Q: What does hybrid DFT (HSE06) give for a (111)-oriented tavorite-type V(PO$_{4}$)F surface (top layer O (out of OF), then PO, from the bulk band edges)?
A: The valence band maximum below the vacuum level is 8.68 eV.

Task: estimate the hybrid DFT (HSE06) result for a (010)-oriented 6-MnP$_{4}$ surface (top layer half a layer of P, then P, from the bulk band edges).
Answer: valence band maximum below the vacuum level 5.88 eV

Q: What does DFT (r2SCAN) give for the (100) surface of titanite-type CaSi2O5 (space group C2/c) (ending in O over O and CaSi2O, from the bulk band edges)?
A: The valence band maximum below the vacuum level is 6.98 eV.

Q: What does DFT (r2SCAN) give for a (001)-oriented SrCu$_{2}$(SeO$_{3}$)$_{2}$Cl$_{2}$ surface (space group No. 4) (top layer Cu, then SeO$_{2}$Cl, from the bulk band edges)?
A: The valence band maximum below the vacuum level is 6.89 eV.

Q: What does hybrid DFT (HSE06) give for a (100)-oriented Ag$_{5}$(PO$_{4}$)Te surface (space group No. 129) (top layer 2 Ag, then O, from the bulk band edges)?
A: The valence band maximum below the vacuum level is 5.23 eV.

Task: estimate the hybrid DFT (HSE06) result for a (111)-oriented Ca$_{2}$ZrTiN$_{4}$ surface (space group No. 10) (top layer 2 N, then Ca$_{2}$ZrTi, from the bulk band edges).
Answer: valence band maximum below the vacuum level 3.62 eV

Task: estimate the hybrid DFT (HSE06) result for a (210)-oriented α-ThP$_{2}$O$_{7}$ surface (top layer half a layer of ThO, then O, from the bulk band edges).
Answer: valence band maximum below the vacuum level 8.62 eV

Q: What does hybrid DFT (HSE06) give for a (111)-oriented Cu$_{2}$HgSiTe$_{2}$Se$_{2}$ surface (space group No. 42) (top layer half a layer of Hg, then Te, from the bulk band edges)?
A: The valence band maximum below the vacuum level is 4.91 eV.